Computed values

r²SCAN+rVV10 run on Pca2₁ HfO2 with 12.5% La on cation sites, compensated by vacancies on 3.12% of O sites, (111) film at 0% biaxial strain, one quasi-random Hf28La4O62 cell finished: average Born effective charge of La = 4.24 e, average Born effective charge of Hf = 5.16 e, average Born effective charge of O = -2.60 e
r²SCAN+rVV10//rev-vdW-DF2 run on decomposition of surface-bound CH3C(CH)OH to surface-bound CH3C(C)OH and hydrogen adatom on Ir(111) (remark: the same calculation in rev-vdW-DF2 missed its lab check) finished: activation energy (Ea) relative to the adsorbed reactant state = 0.11 eV
RPBE//r²SCAN+rVV10 run on initially bare Si0.5Ge0.5(100), with buckled dimers (p(2×2)), after adsorbing 3.3 HF per nm², reaction HF(g) → HF(surface, split or whole), 1.23 nm² cell (remark: r2SCAN+rVV10 missed its lab check on metals; one random arrangement of the alloy) finished: mean ΔE_rxn from zero up to this coverage = -2.06 eV, average reaction energy from 1.6 per nm² to this coverage = -2.04 eV
LAK on r²SCAN geometries run on amorphous In-Ga-Zn oxide (In:Ga:Zn = 1:3:2), Ga atom (bonded to 4 O; 3.67 Å from the defect) at interstitial H (charge +1; as a hydroxyl; nearest metals Zn at 2.4 Å, Ga at 2.4 Å, In at 2.7 Å, Zn at 3.1 Å and In at 3.1 Å) (remark: such values missed their lab check; a learned potential made the glass) finished: gallium-71 quadrupolar coupling C_Q = 9.8 MHz
PBE0-D3(BJ)//ωB97X-D3(BJ) run on dissociation of CrOCl into CrO and Cl in the gas phase (remark: not checked against measurements) finished: bond strength (BDE, 0 K) = 4.25 eV
ωB97X-D3(BJ) run on the transition state of the gas-phase ligand exchange MoH2Cp2 + AlCl3 → MoH2CpCl + AlCpCl2, singlet path, step 2 of 2 finished: separation of the aluminum and carbon atoms between which the reaction forms a bond = 1.99 angstrom, Al–C Mayer BO (bond made in the reaction) = 1.22
harmonic transition-state theory on optB88-vdW//rev-vdW-DF2 run on decomposition of adsorbed CH2NH to adsorbed CH2 and adsorbed NH on the Ru(0001) surface (remark: the same calculation in rev-vdW-DF2 missed its lab check on barriers) finished: decadic logarithm of the forward rate coefficient in s⁻¹ at 200 °C = 2.2, decadic logarithm of the forward rate coefficient in s⁻¹ at 300 °C = 4.2, decadic logarithm of the forward rate coefficient in s⁻¹ at 400 °C = 5.6, 300 °C reverse rate constant per site at unit coverages, log10(k/s⁻¹) = -3.8, log10 of the reaction probability per incident gas molecule at 300 °C = 0.0
DD-r²SCAN run on hexagonal La2O3 (P-3m1), vacancy of O, on the O site with 4 La neighbours at a mean 2.39 Å, net spin 0 μB at charge +2 and 1 μB at charge +1, in a metastable form at charge +1 (remark: such values missed their lab check) finished: vertical optical emission energy, conduction band to defect, charge +2 before capture = 0.69 eV, Franck-Condon photoionization energy for electron release from charge +1 = 2.96 eV
DFT (PBEsol) run on Pca2₁ Hf0.5Zr0.5O2 with 3.12% Be on cation sites, compensated by vacancies on 1.56% of O sites, (001) film at -2% biaxial strain, one quasi-random Zr16Hf15BeO63 cell, single domain, axis 1 the long one and 3 along the polarization as counted from fluorite (remark: not checked against measurements) finished: elastic modulus C11 = 405 GPa, elastic modulus C22 = 368 GPa, elastic modulus C33 = 383 GPa, elastic modulus C23 = 132 GPa, elastic modulus C13 = 123 GPa, elastic modulus C12 = 175 GPa
HSE06//r²SCAN+rVV10 run on (10-10)-oriented wurtzite ZnO with 3.0 HBr/nm² adsorbed on a previously adsorbate-free surface, reaction HBr(g) → HBr(surface, split or whole), 1.34 nm² cell (remark: not checked against measurements) finished: mean ΔE_rxn from zero up to this coverage = -2.32 eV, average reaction energy from 1.5 per nm² to this coverage = -2.30 eV
ωB97M-V//ωB97X-D3(BJ) run on the gas-phase dissociative ionization e⁻ + TiH4 → TiH3⁺ (rearranged) + H + 2 e⁻ (remark: not checked against measurements) finished: thermodynamic threshold (T = 0 K) = 9.32 eV
r²SCAN+rVV10 run on β-Ga2O3 film (C2/m phase, (-201) orientation, free-standing, 6 cation layers), indexed on a 12.2 × 3.0 × 5.8 Å cell, at -2% biaxial strain, bare (remark: not checked against measurements) finished: ECN of cation layer 1 from each surface, averaged over the two sides = 4.6, ECN of cation layer 2 from each surface, averaged over the two sides = 4.8, ECN of cation layer 3 from each surface, averaged over the two sides = 4.9
rev-vdW-DF2//r²SCAN+rVV10 run on bare Mo(110), reaction IiPr → C9H15N2* + H* (by C-H scission; IiPr = 1,3-diisopropylimidazol-2-ylidene), 1.12 nm² cell (remark: r2SCAN+rVV10 missed its lab check on barriers) finished: ΔE‡ (from the adsorbed state) = 0.71 eV, transition-state energy relative to the separated reactants = -2.81 eV
harmonic transition-state theory on optB88-vdW//rev-vdW-DF2 run on breakdown of Ti(HBr)(NH)Br3 already adsorbed on N/Ti-terminated TiN(100) into Ti(NH)Br3* and HBr* (remark: the same calculation in rev-vdW-DF2 missed its lab check on barriers; freeing the products takes more than this barrier; a reactant or product has no intact minimum) finished: decadic logarithm of the forward rate coefficient in s⁻¹ at 200 °C = 11.1, decadic logarithm of the forward rate coefficient in s⁻¹ at 300 °C = 11.2, decadic logarithm of the forward rate coefficient in s⁻¹ at 400 °C = 11.4
PBEsol ΔSCF on HSE06 geometries run on Al2O3 on In-terminated InP(001), O atom (bonded to 1 Al at 1.76 Å and 1 In at 2.14 Å with an angle of 103°; 0.2 Å into the amorphous Al2O3 from the interface) in a stack (remark: atoms' shifts narrowly missed their lab check; one small model of the interface) finished: O 1s core-level shift with respect to the mean binding energy in the a-Al2O3 interior = -1.31 eV, O 1s binding energy shift without final-state screening, measured from the average line inside the amorphous Al2O3 = -0.01 eV, electronic relaxation contribution to the O 1s BE shift from the average over interior oxygen atoms of the amorphous Al2O3 = -1.30 eV
r²SCAN+rVV10 run on wurtzite-structure AlN containing 16.7 at.% calcium and 16.7 at.% zirconium relative to total cations, (0001) film at -1% biaxial strain, one quasi-random Al32Ca8Zr8N48 cell, single domain (remark: not checked against measurements) finished: elastic modulus C11 = 273 GPa, elastic modulus C12 = 136 GPa, elastic modulus C13 = 120 GPa, elastic modulus C33 = 239 GPa, elastic modulus C44 = 73 GPa
r²SCAN+rVV10//rev-vdW-DF2 run on the reaction MoOBr3* → MoBr3* + O* on Mo/Si-terminated tetragonal MoSi2(110) (remark: this method puts whole depositions too far uphill) finished: surface reaction energy ΔE, each adsorbate in its own cell = 0.29 eV
rev-vdW-DF2 on r²SCAN+rVV10 geometries run on amorphous SiO2 with one OH group to six Si (modelled as Si36O75H6), reaction Si-OH + HCl → Si-Cl + H2O of one molecule with one Si-OH bond, at one 1.62 Å bond picked for a low product, with the attacked Si bonded to 4 O, and the leaving O to 1 H and 1 Si at an angle of 124° to the bond (remark: barely checked against measurements; the glass is a bond-switching model; probably about 0.2 eV too low, to judge by coupled cluster on molecules) finished: barrier height ΔE‡ relative to the infinitely separated molecule and glass = 0.84 eV, barrier to reaction from the molecule's energetically most favourable state beside the bond = 0.99 eV
RPBE on r²SCAN+rVV10 geometries run on isolated rhenium atom on a free-standing hexagonal BN monolayer with a single nitrogen vacancy (remark: not checked against measurements; leaving the opening costs more) finished: crossing barrier from the upper face to the lower face, with the landed adatom as initial state = 3.79 eV, through-sheet diffusion barrier from below, starting at the landing site = 3.78 eV
DFT-LDA run on wurtzite-structure GaN containing 4.17 at.% lithium and 8.33 at.% zirconium relative to total cations, stress-free, one quasi-random Ga42Zr4Li2N48 cell, single domain (remark: the same calculation in r2SCAN+rVV10 missed its lab check) finished: d33 = 5.0 pm/V, d31 = -2.3 pm/V, d15 = -3.9 pm/V, d33,f of a substrate-clamped film along the c axis = 3.45 pm/V
harmonic transition-state theory on RPBE//rev-vdW-DF2 run on reaction Ni(acac)* → Ni* + acac* on Al/Ni-terminated NiAl(110) precovered with 12.8 Al per nm², 0.94 nm² cell, acac: acetylacetonate (remark: an adsorbed state may be short-lived) finished: decadic logarithm of the forward rate coefficient in s⁻¹ at 200 °C = 12.2, decadic logarithm of the forward rate coefficient in s⁻¹ at 300 °C = 12.3, decadic logarithm of the forward rate coefficient in s⁻¹ at 400 °C = 12.4
r2SCAN meta-GGA run on the (102) twin boundary in C54 TiSi2, with a the shortest axis and c the longest finished: min. Si-Si interatomic distance, d_min = 2.35 angstrom, shortest Si–Ti interatomic distance = 2.42 angstrom, min. Ti-Ti interatomic distance, d_min = 3.08 angstrom
DFT (PBEsol) run on Pd solute diffusion along the fcc-Au Σ7 (321)/[-111] symmetric tilt GB (remark: the same calculation in r2SCAN missed its lab check; may depend on the cell's width) finished: migration barrier of the Pd_Au–V_Au complex in the [1-45] direction = 0.81 eV, Pd interstitial(cy) migration barrier along [-111] = 0.76 eV
transition-state theory on ωB97M-V//r²SCAN+rVV10 run on amorphous HfO2 surface with an OH density of 6.7 nm⁻², reaction O-H* + Hf(MeCp)2Me(OMe) → O-Hf(MeCp)2(OMe)* + CH4 (Hf(MeCp)2Me(OMe) = methoxo(methyl)bis(methylcyclopentadienyl)hafnium) at a full inhibitor layer of trimethoxy(propyl)silane (bound by Si(nPr)(OMe)3 + H* → SiC5H13O2* + CH4O; 2.5 per nm²), less one molecule per cell,, 1.19 nm² cell, gas at 10 Pa (remark: not checked against measurements; a spectator ligand has slipped on or left its metal; one patch of a glass that a learned potential made; with estimated vibrations) finished: log10 k_fwd (k_fwd in s⁻¹, adsorbed reactant) at 250 °C = -10.2
r²SCAN on r²SCAN+rVV10 geometries run on bare (0001) face of beta-Si3N4, surface N atom (bonded to 2 Si, and to Zn of the adsorbate; 0.2 Å below the adsorbate-free surface's top heavy atom; N-Si 1.69 to 1.73 Å, N-adsorbate Zn 1.95 Å) beside reacted ZnEt2 (split into C2H5Zn (on N and Si) and C2H5 (on Si)), coverage 0.67 per nm² (remark: the surface is metastable, as it has a lower form; other products may be lower) finished: ground-state Bader charge of N = -2.08 e, Bader charge of N with the core hole (hole charge included) = -1.60 e
ωB97M-V/SMD//B3LYP-D4 run on aqueous oxidation of the Si-Si bond of Si(OSiH3)2(SiH3)-SiH3 (a cluster model of silicon under its native oxide) by H2O2, 3 further explicit waters, etchant at 1 mol/L, multistep oxidation (remark: this method missed its lab check) finished: free energy of the pre-reaction complex with respect to the isolated reactants at 25 °C = 31.4 kJ/mol, ΔG(separated reactants → intermediate adduct) at 25 °C = 70.8 kJ/mol, second transition-state free energy at 25 °C for silicon–oxygen bond formation with hydrogen transfer and cleavage of the Si–Si and O–O bonds, referenced to infinitely separated reactants = 102.3 kJ/mol, ΔG(separated reactants → product complex) at 25 °C = -519.9 kJ/mol
ωB97M-V//ωB97X-D3(BJ) run on ReOF⁻(g) → ReF(g) + O⁻(g) (remark: not checked against measurements; a ground state's spin is unsure) finished: fragmentation energy at 0 K = 7.21 eV
rev-vdW-DF2//r²SCAN+rVV10 run on MgCl2(10-14), reaction Mg* + 2 Cl* + Hhfac(g) → Mg vacancy + MgCl(hfac)(g) + HCl(g) at a top Mg atom (originally bonded to 5 Cl), 1.56 nm² cell (remark: r2SCAN+rVV10 missed its lab check on which materials etch) finished: overall reaction energy per atom removed = 2.42 eV
CCSD(T)//ωB97X-D3(BJ) run on dissociation of gaseous MnI(CO)2 into MnI(CO) and CO (remark: not checked against measurements; spin-contaminated) finished: bond strength (BDE, 0 K) = 0.69 eV
HSE06 (partly with r²SCAN force constants) + T-matrix and Boltzmann transport run on β-CSi, Ti_C, charge +2, Ti relaxed off the site, like an interstitial beside a vacancy, no free-carrier scattering, 1e20 defects/cm³ (remark: the same calculation in r2SCAN missed its lab check on dopants that give free carriers; the defect's scattering is probably a little low; may not be converged in the phonon mesh; from a small supercell, whose images affect the defect strongly) finished: lattice contribution to thermal conductivity at 300 K including boundary scattering with Lb = 20 nm = 24.9 W/(m·K), lattice contribution to thermal conductivity at 300 K including boundary scattering with Lb = 100 nm = 46.9 W/(m·K), lattice contribution to thermal conductivity at 300 K including boundary scattering with Lb = 1000 nm = 78.7 W/(m·K)
ωB97M-V/SMD//B3LYP-D4 run on second transition state in the aqueous cleavage of the Si-N bond of Si(NHSiH3)2F-NHSiH3 (a cluster model of silicon nitride) by H2O2 (keeping its O-O bond), 3 further explicit waters, etchant at 1 mol/L, associative path; at this point: H transfer finished: Si–N(leaving group) Wiberg bond index = 0.75, IAO charge on the central Si atom = 1.77 e, IAO atomic charge on the departing N atom = -1.18 e
r²SCAN + T-matrix and Boltzmann transport run on zinc-blende InP (F-43m), Si on In's site, charge +1, no free-carrier scattering, 1e20 defects/cm³ (remark: this method missed its lab check on dopants that give free carriers; the defect's scattering is probably a little low) finished: 200 K lattice thermal conductivity = 42.2 W/(m·K), 400 K lattice thermal conductivity = 23.7 W/(m·K), 600 K lattice thermal conductivity = 16.0 W/(m·K)